monoclinic C2GeSiSn4 (Pm), at 8 gigapascals
functional: r²SCAN
length of lattice vector a: 6.340 Å
lattice constant b: 3.749 Å
unit-cell edge length c: 6.786 Å
crystal density: 6.173 g/cc
⟨d_NN⟩: 2.080 Å
smallest first-neighbour distance of tin: 2.185 Å